First-principles data

With PBEsol on r²SCAN geometries, we obtain for dissolved Mo in AlOs (Pm3̄m) (chemical-potential range limited by precipitation of the pure elements or by vacancies forming spontaneously, without other compounds as competing phases) (remark: the same calculation in r2SCAN missed its lab check; this route is in doubt) an activation energy for Os-vacancy-mediated diffusion at equilibrium under Os-rich conditions, referenced to the most stable site of 5.21 eV and an activation energy for Os-vacancy-mediated diffusion at equilibrium under Al-rich conditions, referenced to the most stable site of 3.47 eV.